## NbCl5 adsorbed on amorphous SiO2 with 4.1 OH per nm², coverage 0.69 per nm², intact
r²SCAN+rVV10 results
remark: one small patch, and a learned potential made the glass; the surface is metastable, as it has a lower form
shortest Nb-O bond length between adsorbate and surface: 2.28 angstrom
shortest O-H···Cl hydrogen bond length, from surface H to acceptor Cl: 2.35 angstrom
largest Nb-Cl bond length change upon adsorption: 0.148 angstrom

## NbCl5 adsorbed on Si(100)-(2×1) with one OH and one H per dimer, all OH on the same side of the row, not dissociated, surface concentration 0.85E14 cm-2
r²SCAN+rVV10 results
shortest Nb-O bond length between adsorbate and surface: 2.19 angstrom
shortest O-H···Cl hydrogen bond length, from surface H to acceptor Cl: 2.35 angstrom
largest Nb-Cl bond length change upon adsorption: 0.080 angstrom